(101) face of α-cristobalite (SiO2) bearing 4.9 single silanols (≡Si–OH) per square nanometre, reaction O-B(NMe2)2* + H2O → O-B(NMe2)(OH)* + HNMe2 (co-reactant's ligand exchange; following O-H* + B(NMe2)3 → O-B(NMe2)2* + HNMe2; the grafted B is bonded to one O of the surface), 1.63 nm² supercell | transition-state theory on HSE06-D3(BJ)//r2SCAN+rVV10 with a ωB97M-V cluster correction (remark: r2SCAN+rVV10 missed its lab check on barriers; a lower path may exist) | decadic logarithm of the rate of passage over the barrier (s⁻¹ per empty site) starting from gas at 1 Torr and 100 °C: -2.1 | decadic logarithm of the rate of passage over the barrier (s⁻¹ per empty site) starting from gas at 1 Torr and 200 °C: -1.3 | decadic logarithm of the rate of passage over the barrier (s⁻¹ per empty site) starting from gas at 1 Torr and 300 °C: -0.8 | decadic logarithm of the rate of passage over the barrier (s⁻¹ per empty site) starting from gas at 1 Torr and 400 °C: -0.4 | log10 of the rate constant (s⁻¹) for reaction from the adsorbed state at 100 °C: -0.2 | log10 of the rate constant (s⁻¹) for reaction from the adsorbed state at 200 °C: 2.4
slab of Ge(111) whose top-layer atoms are each capped with one H, etch step (*Ge)Ge(OH)3 + HCl(g) → *GeH + GeCl(OH)3(g) (HCl breaking the last Ge-Ge back bond), 1.25 nm² surface cell | transition-state theory on rev-vdW-DF2//r2SCAN+rVV10 (remark: r2SCAN+rVV10 missed its lab check on barriers) | log base 10 of the number of barrier crossings per second per open site from the gas at 25 °C and 1 Torr: -15.9 | log base 10 of the number of barrier crossings per second per open site from the gas at 250 °C and 1 Torr: -8.4 | log base 10 of the number of barrier crossings per second per open site from the gas at 600 °C and 1 Torr: -4.4 | log10 of the rate constant in s⁻¹ for reaction from the adsorbed state at 25 °C: -12.5 | log10 of the rate constant in s⁻¹ for reaction from the adsorbed state at 250 °C: -2.1 | log10 of the rate constant in s⁻¹ for reaction from the adsorbed state at 600 °C: 3.5